bare (0001) face of ruthenium, reaction [C4H7O]* + Hf(MeCp)2Me(OMe) → Me* + [C4H7O]Hf(MeCp)2(OMe)* (Hf(MeCp)2Me(OMe) = methoxo(methyl)bis(methylcyclopentadienyl)hafnium) at a full inhibitor layer of butanal (bound by butanal → C4H7O* + ½ H2; 3.8 per nm²), less one molecule per cell,, 1.57 nm² cell, gas at 10 Pa; transition-state theory on rev-vdW-DF2//r2SCAN+rVV10 (remark: not checked against measurements; an unconfirmed saddle; with estimated vibrations); Arrhenius activation energy of the reaction from the adsorbed state (250 °C) 0.64 eV; log10 of the rate constant of the reaction from the adsorbed state in s⁻¹ (250 °C) 4.3; log10 of the reverse rate constant in s⁻¹ (250 °C) 0.9; log10 of the forward rate per site in s⁻¹, ignoring the reverse reaction (250 °C) -2.6
amorphous Al2O3 surface with an OH density of 7.2 nm⁻², reaction [C4H10O3P]* + Mo(CO)6 → [C4H10O3P]Mo(CO)5* + CO at a full inhibitor layer of butylphosphonic acid (bound by BuPO3H2 + OH* → PC4H10O3* + H2O; 5.4 per nm²), 1.11 nm² cell, gas at 10 Pa; transition-state theory on HSE06-D3(BJ)//r2SCAN+rVV10 (remark: not checked against measurements; a higher saddle may lie on the way; from a constrained structure, not a true saddle; one patch of a glass that a learned potential made; the constraint may raise the top; the reference layer relaxed to a lower form; the slab has a lower form; with estimated vibrations); Arrhenius activation energy of the reaction from the adsorbed state (250 °C) 2.56 eV; log10 of the rate constant of the reaction from the adsorbed state in s⁻¹ (250 °C) -12.4; log10 of the reaction probability per collision (250 °C) -25.3
amorphous SiO2 with 4.1 OH per nm², reaction O-H* + AlMe3 → O-AlMe2* + CH4 (AlMe3 = trimethylaluminium) at a full inhibitor layer of (dimethylamino)trimethylsilane (bound by SiMe3(NMe2) + H* → SiC3H9* + C2H7N; 2.8 per nm²), less one molecule per cell,, 1.45 nm² cell, gas at 10 Pa; transition-state theory on optB88-vdW//r2SCAN+rVV10 (remark: not checked against measurements; one patch of a glass that a learned potential made; the slab has a lower form; with estimated vibrations); Arrhenius activation energy of the reaction from the adsorbed state (250 °C) 0.65 eV; log10 of the rate constant of the reaction from the adsorbed state in s⁻¹ (250 °C) 6.8; log10 of the reverse rate constant in s⁻¹ (250 °C) -12.3; Arrhenius activation energy of desorption of the gaseous product (250 °C) 0.17 eV; log10 of the rate constant of desorption of the gaseous product in s⁻¹ (250 °C) 11.2; log10 of the reaction probability per collision (250 °C) -3.3
bare (110) face of tungsten, reaction MoCl5 → MoCl4* + Cl* at a full inhibitor layer of 1-hexene (bound by BuCHCH2 → C6H11* + ½ H2; 3.4 per nm²), 1.48 nm² cell, gas at 10 Pa; transition-state theory on rev-vdW-DF2//r2SCAN+rVV10 (remark: not checked against measurements; from a constrained structure, not a true saddle; the adsorbed precursor is ionized, so this holds only at about one per cell; the inhibitors move aside, over an unknown barrier; the rate leaves out the wait in a deeper state, so may be far too fast; the top may be a constrained point on the way into the layer; with estimated vibrations); Arrhenius activation energy of the reaction from the adsorbed state (400 °C) 0.89 eV; log10 of the rate constant of the reaction from the adsorbed state in s⁻¹ (400 °C) 5.5
amorphous Ta2O5 surface with an OH density of 4.7 nm⁻², reaction O-H* + MoCl5 → O-MoCl4* + HCl, 1.27 nm² cell, gas at 10 Pa; transition-state theory on HSE06-D3(BJ)//r2SCAN+rVV10 (remark: r2SCAN+rVV10 missed its lab check on sticking probabilities; a higher saddle may lie on the way; includes a surface proton's move; one patch of a glass that a learned potential made; other bonds change too; the slab has a lower form; with estimated vibrations); Arrhenius activation energy of the reaction from the adsorbed state (250 °C) 0.35 eV; log10 of the rate constant of the reaction from the adsorbed state in s⁻¹ (250 °C) 10.6
beta-Si3N4 (0001) with 6.0 OH and 6.0 NH groups per nm², reaction O-H* + Ru(dmbd)(CO)3 → O-Ru(CO)3(dmbd·H)* (Ru(dmbd)(CO)3 = tricarbonyl(2,3-dimethylbutadiene)ruthenium), 1.50 nm² cell, gas at 10 Pa; transition-state theory on HSE06-D3(BJ)//r2SCAN+rVV10 (remark: r2SCAN+rVV10 missed its lab check on sticking probabilities; the saddle may be that of another motion; the slab has a lower form); Arrhenius activation energy of the reaction from the adsorbed state (250 °C) 1.26 eV; log10 of the rate constant of the reaction from the adsorbed state in s⁻¹ (250 °C) 0.4; log10 of the reverse rate constant in s⁻¹ (250 °C) 4.3; log10 of the forward rate per site in s⁻¹, ignoring the reverse reaction (250 °C) -8.3
amorphous HfO2 surface with an OH density of 6.7 nm⁻², reaction C4H10O3P* + H2O → BuPO3H2 + OH* at a full inhibitor layer of butylphosphonic acid (bound by BuPO3H2 + OH* → PC4H10O3* + H2O; 3.3 per nm²), 1.19 nm² cell, gas at 10 Pa; transition-state theory on rev-vdW-DF2//r2SCAN+rVV10 (remark: r2SCAN+rVV10 missed its lab check on layers' densities and losses; includes a rearrangement of the surface; one patch of a glass that a learned potential made; the saddle may be that of another motion); Arrhenius activation energy of the reaction from the adsorbed state (250 °C) 0.87 eV; log10 of the rate constant of the reaction from the adsorbed state in s⁻¹ (250 °C) 5.6
bare (111) face of copper, reaction [C2H3O2]* + HfI4 → I* + [C2H3O2]HfI3* at a full inhibitor layer of acetic acid (bound by AcOH → C2H3O2* + ½ H2; 6.7 per nm²), 1.48 nm² cell, gas at 10 Pa; transition-state theory on rev-vdW-DF2//r2SCAN+rVV10 (remark: not checked against measurements; the top may be a constrained point on the way into the layer; with estimated vibrations); Arrhenius activation energy of the reaction from the adsorbed state (250 °C) 0.39 eV; log10 of the rate constant of the reaction from the adsorbed state in s⁻¹ (250 °C) 10.0; log10 of the forward rate per site in s⁻¹, ignoring the reverse reaction (250 °C) -1.3
clean TiN(100) surface, reaction [C4H9O3P]H* + MoCl5 → [C4H9O3P]MoCl4* + HCl at a full inhibitor layer of butylphosphonic acid (bound by BuPO3H2 → PC4H10O3* + ½ H2; 5.6 per nm²), less one molecule per cell,, 1.78 nm² cell, gas at 10 Pa; transition-state theory on optB88-vdW//r2SCAN+rVV10 (remark: not checked against measurements; an unconfirmed saddle; each molecule is taken to wait as the bound ion; the adsorbed precursor is ionized, so this holds only at about one per cell; with estimated vibrations); Arrhenius activation energy of the reaction from the adsorbed state (400 °C) 1.19 eV; log10 of the rate constant of the reaction from the adsorbed state in s⁻¹ (400 °C) 1.9
Cu2O(100) with 5.6 bridging OH per nm² (a model of copper's native oxide), reaction Ru(cymene)(chd) → Ru(cymene)* + chd (with one of the surface's OH pulled off it and onto the Ru in the product's settled form; Ru(cymene)(chd) = (1,3-cyclohexadiene)(p-cymene)ruthenium), 1.43 nm² cell, gas at 10 Pa; transition-state theory on HSE06-D3(BJ)//r2SCAN+rVV10 (remark: r2SCAN+rVV10 missed its lab check on sticking probabilities; a higher saddle may lie on the way; a lower path may exist; crowded by its periodic images; the saddle may be that of another motion; with estimated vibrations); Arrhenius activation energy of the reaction from the adsorbed state (250 °C) 2.63 eV; log10 of the rate constant of the reaction from the adsorbed state in s⁻¹ (250 °C) -14.1